## a-SiO2 with F coverage of 4.1 nm⁻², C atom (bonded to 3 H and N; C-N 1.45 Å; one of 3 alike) of intact adsorbed Hf(NEtMe)4, coverage 0.69 × 10¹⁴ cm⁻²
r2SCAN+rVV10 results
remark: one small patch, and a learned potential made the glass; the surface is metastable, as it has a lower form
shortest bond length C-H: 1.09 Å
longest bond length C-H: 1.10 Å
height above the adsorbate-free surface's top heavy atom: 4.1 Å

## bare Cu(111), C atom (bonded to 3 H and C) of intact adsorbed HexSH, coverage 0.67 per nm²
r2SCAN+rVV10 results
shortest bond length C-H: 1.09 Å
longest bond length C-H: 1.10 Å
bond length C-C: 1.52 Å
height above the adsorbate-free surface's top heavy atom: 3.5 Å

## Ru(0001) surface with a 1/4 ML p(2×2) oxygen adlayer in hcp hollow sites, C atom (in C2H5; bonded to 2 H and C, and to 2 Ru of the surface) of reacted ZnEt2 (split into C2H5Zn (on Ru) and C2H5 (on Ru)), coverage 0.57 × 10¹⁴ cm⁻²
r2SCAN+rVV10 results
remark: other products may be lower
shortest bond length C-H: 1.10 Å
longest bond length C-H: 1.12 Å
bond length C-C: 1.51 Å
shortest bond length C-Ru (to the surface): 2.18 Å
longest bond length C-Ru (to the surface): 2.41 Å
height above the adsorbate-free surface's top heavy atom: 0.8 Å

## Al2O3(0001) (α phase, hydroxylated, terminal OH: 5.1 nm⁻², bridging OH: 5.1 nm⁻²), C atom (in C4H13N2Si; bonded to 3 H and N; one of 4 alike) of the adsorbed product of the step O-H* + SiH(NMe2)3 → O-SiH(NMe2)2* + HNMe2, coverage 0.73 × 10¹⁴ cm⁻²
r2SCAN+rVV10 results
remark: the product may have lower forms
shortest bond length C-H: 1.09 Å
longest bond length C-H: 1.10 Å
bond length C-N: 1.48 Å
height above the adsorbate-free surface's top heavy atom: 1.3 Å